DFT results

With N12, we obtain for the (1 0 0) face of In$_{2}$Al$_{3}$N$_{5}$ (space group C2) (10.9 Å thin film) an electron affinity of 3.22 eV.